First-principles data

Si dangling bond back-bonded to two N and one O near the Si2N2O/Si(001) interface, 3.4 Å into the amorphous Si2N2O from interface 2, total charge +1, reaction: Si-H + H on an anion → bare Si + H2 by HSE06 hybrid DFT (remark: one path at one site in one model; the bonds that change differ from those named; not checked against measurements) -> energy of the transition state with respect to a lone neutral dangling bond, a free H2 molecule and a hole at the Si VBM -0.27 eV, energy of the final configuration relative to an isolated uncharged dangling bond, H2 in vacuum and a hole at the valence-band maximum of silicon -1.01 eV
SiO2/Si(001) interface, Si dangling bond (backed by three Si, a centre of the Pb family) near the interface, 0.9 Å into the Si from interface 1, total charge +1, reaction: Si-H + H on an anion → bare Si + H2 by HISS (remark: one path at one site in one model; the H2 is bound to the site; may include a change elsewhere in the stack; the same calculation in HSE06 missed its lab check) -> energy of the transition state with respect to a lone neutral dangling bond, a free H2 molecule and a hole at the Si VBM 0.57 eV, energy of the final configuration relative to an isolated uncharged dangling bond, H2 in vacuum and a hole at the valence-band maximum of silicon 0.00 eV
threefold-coordinated Si atom with one dangling bond and three Si neighbours, near the interface between HfO2 and Si(001), 0.6 Å into the Si from interface 1, the upper (001) face of Si against HfO2, total charge +1, reaction: among the atoms of Si-H + H on an anion, a step that breaks Si-H and O-H and forms Si-H and O-H by r2SCAN meta-GGA (remark: one path at one site in one model; a more direct path may be much lower; the same calculation in HSE06 missed its lab check) -> energy of the transition state with respect to a lone neutral dangling bond, a free H2 molecule and a hole at the Si VBM 0.32 eV